Simulation summary

- MnFe2Ni3 [Amm2], (110) surface, 4.9 Å film: MEAM (force field) γ$_{surf}$ 2.1 J m⁻²
- (11$\bar{2}$0)-oriented Sr$_{2}$RhGa surface [R3m], 10.7 Å thick: DFT (PBEsol) γ$_{surf}$ 0.7 J m⁻²
- Y5RuIr4 [P4/mmm], (110) surface, 7.2 Å film: PET-MAD-S 1.6 (machine-learned potential) γ$_{surf}$ 1.7 J m⁻²
- (100)-oriented V$_{8}$Mo$_{4}$Cr surface [C2/m], 8.5 Å thick: DFT (r2SCAN) γ$_{surf}$ 3.2 J m⁻²
- (100)-oriented Rb$_{2}$MgHF$_{3}$ surface [Immm], 6.1 Å thick: HISS+SOC (remark: doubtful: it includes the strain energy of another functional's geometry) γ$_{surf}$ 0.4 J m⁻²
- La3Ga2Ge4 [C2/m], (001) surface, 8.5 Å film: r2SCAN+SOC (remark: doubtful: it includes the strain energy of another functional's geometry) γ$_{surf}$ 0.6 J m⁻²
- (101)-oriented ThCr2Si2-type LaCo$_{2}$P$_{2}$ surface [I4/mmm], 10.6 Å thick: DFT (PBEsol) γ$_{surf}$ 1.5 J m⁻²
- (110)-oriented Ru$_{2}$RhAl$_{3}$ surface [P4/mmm], 4.2 Å thick: DFT (PBEsol) γ$_{surf}$ 2.6 J m⁻²
- (101)-oriented La$_{9}$Ga$_{4}$ surface [I4/m], 14.0 Å thick: DFT (PBEsol) γ$_{surf}$ 1.0 J m⁻²
- (001)-oriented Y$_{2}$SnTe$_{4}$ surface [C2/m], 13.5 Å thick: DFT (r2SCAN) γ$_{surf}$ 0.9 J m⁻²
- CoNi2InSb [P-6m2], (11-20) surface, 6.2 Å film: r2SCAN+rVV10 γ$_{surf}$ 1.5 J m⁻²
- (001)-oriented Fe$_{2}$Co surface [Fmmm], 11.9 Å thick: DFT-LDA (remark: doubtful: it includes the strain energy of another functional's geometry) γ$_{surf}$ 3.1 J m⁻²
- (100)-oriented ScAsS surface [P4/nmm], 10.9 Å thick: DFT-LDA (remark: doubtful: it includes the strain energy of another functional's geometry) γ$_{surf}$ 1.0 J m⁻²
- (11$\bar{2}$0)-oriented YNi$_{2}$Ga surface [P6$_{3}$/mmc], 10.2 Å thick: GAM (remark: doubtful: it includes the strain energy of another functional's geometry) γ$_{surf}$ 1.5 J m⁻²
- CaCuIn2 [Cmcm], (010) surface, 16.0 Å film: BLYP (remark: doubtful: it includes the strain energy of another functional's geometry) γ$_{surf}$ 0.3 J m⁻²
- (001)-oriented GeO$_{2}$ surface [C2/m], 15.1 Å thick: hybrid DFT (HSE06) γ$_{surf}$ 0.6 J m⁻²
- (110)-oriented Ni$_{2}$AgCu$_{5}$ surface [Pmm2], 4.2 Å thick: DFT (r2SCAN) γ$_{surf}$ 1.5 J m⁻²
- (010)-oriented ordered Cd$_{0.25}$Zn$_{0.75}$S surface [Cm], 3.9 Å thick: DFT-LDA (remark: doubtful: it includes the strain energy of another functional's geometry) γ$_{surf}$ 0.5 J m⁻²
- (010)-oriented SrAgAl$_{2}$Si surface [Imm2], 8.8 Å thick: r2SCAN+SOC γ$_{surf}$ 0.9 J m⁻²
- BaFe2H6 [P6/mmm], (10-11) surface, 9.2 Å film: DFT (PBEsol) γ$_{surf}$ 0.8 J m⁻²
- SrPd2GaSn [P4/nmm], (100) surface, 6.9 Å film: DFT-LDA (remark: doubtful: it includes the strain energy of another functional's geometry) γ$_{surf}$ 1.1 J m⁻²
- (0001)-oriented D019 MoIr$_{3}$ surface, 8.7 Å thick: PET-OMAD-S (machine-learned potential) γ$_{surf}$ 2.7 J m⁻²
- (110)-oriented MgMnAu$_{2}$ surface [P4/mmm], 11.3 Å thick: DFT (r2SCAN) γ$_{surf}$ 1.0 J m⁻²
- (110)-oriented Co$_{2}$PtCu$_{2}$ surface [Immm], 8.4 Å thick: optPBE-vdW (remark: doubtful: it includes the strain energy of another functional's geometry) γ$_{surf}$ 1.6 J m⁻²